Calculated properties

Crystal & Space group & System & Method & Remark & Result \\
\hline
monoclinic GaIn3GeTe5 & C2 & P dopant on a Te site (site 5 of 5), 1 out of 15 & r²SCAN & - & lattice constant a 7.457 angstrom; unit-cell edge length b 21.42 angstrom; lattice constant c 4.278 angstrom; average distance from the dopant site to its 6 nearest neighbors 2.700 angstrom; per-atom volume change ΔV/V0 -2.013 % \\
tetragonal SiSe2 & I-42d & (110)-oriented surface, 12.1 Å thin film & AM05 & doubtful: it includes the strain energy of another functional's geometry & surface energy σ 0.46 J/m^2 \\